Computed values

We ran CCSD(T)//ωB97X-D3(BJ) on Sb(OH)2 → Sb(OH) + OH (gas phase) (remark: not checked against measurements) and found that its BDE at 0 K is 3.40 eV.
We ran B2GP-PLYP-D3(BJ)//ωB97X-D3(BJ) on Si2H5(NiPr2) → NiPr2 + Si2H5 (gas phase) (parent molecule: (diisopropylamino)disilane) (remark: not checked against measurements) and found that its BDE at 0 K is 3.62 eV.
We ran ωB97M-V//ωB97X-D3(BJ) on gas-phase NbH4 fragmenting into NbH3 and atomic hydrogen (remark: not checked against measurements; a structure keeps a stray imaginary mode) and found that its BDE at 0 K is 2.73 eV.
When the gas-phase dissociation GaMeI → GaI + CH3 is calculated with PBE0-D3(BJ)//ωB97X-D3(BJ) (remark: not checked against measurements), the BDE at 0 K is 0.98 eV.
When the gas-phase dissociation SiEt3Cl → SiEt2Cl + C2H5 is calculated with r2SCAN-D4//ωB97X-D3(BJ) (remark: not checked against measurements), the BDE at 0 K is 3.43 eV.
When InCl(PH3) → InCl + PH3 (gas phase) is calculated with CCSD(T)//ωB97X-D3(BJ) (remark: not checked against measurements), the BDE at 0 K is 0.16 eV.
When the gas-phase dissociation ZnH(SMe) → Zn(SMe) + H is calculated with CCSD(T)//ωB97X-D3(BJ) (remark: not checked against measurements), the BDE at 0 K is 3.34 eV.
When the separation of gas-phase Ta(OH) into neutral Ta and OH fragments is calculated with r2SCAN-D4//ωB97X-D3(BJ) (remark: not checked against measurements; includes a large, rough spin-orbit shift; an atom's spin-orbit lowering may be too small), the BDE at 0 K is 4.76 eV.
We ran ωB97M-V//ωB97X-D3(BJ) on the gas-phase dissociation InH3(OMe2) → InH2(OMe2) + H (remark: not checked against measurements) and found that its BDE at 0 K is 3.16 eV.
We ran r2SCAN-D4//ωB97X-D3(BJ) on the gas-phase dissociation Zr(MeCp)(OMe) → Zr(MeCp) + OCH3 (remark: not checked against measurements; a ground state's spin is unsure) and found that its BDE at 0 K is 4.97 eV.
We ran CCSD(T)//ωB97X-D3(BJ) on AlF3(C2H4) → AlF3 + C2H4 (gas phase) (remark: not checked against measurements) and found that its BDE at 0 K is 0.65 eV.
When TaCl2(OH) → TaCl2 + OH (gas phase) is calculated with CCSD(T)//ωB97X-D3(BJ) (remark: not checked against measurements; a ground state's spin is unsure), the BDE at 0 K is 5.43 eV.
We ran ωB97M-V//ωB97X-D3(BJ) on gas-phase FeH(CO)4 fragmenting into Fe(CO)4 and atomic hydrogen (remark: not checked against measurements; a ground state's spin is unsure) and found that its BDE at 0 K is 2.58 eV.
When the gas-phase dissociation Pt(CO)2(SMe2) → Pt(CO)(SMe2) + CO is calculated with ωB97M-V//ωB97X-D3(BJ) (remark: not checked against measurements), the BDE at 0 K is 0.83 eV.
We ran PBE0-D3(BJ)//ωB97X-D3(BJ) on the gas-phase dissociation NiF(dmamp) → NiF + dmamp (dmamp: 1-dimethylamino-2-methyl-2-propoxo) (remark: not checked against measurements) and found that its BDE at 0 K is 4.54 eV.
When the gas-phase dissociation SiFBr2I → SiFBrI + Br is calculated with PBE0-D3(BJ)//ωB97X-D3(BJ) (remark: not checked against measurements), the BDE at 0 K is 3.78 eV.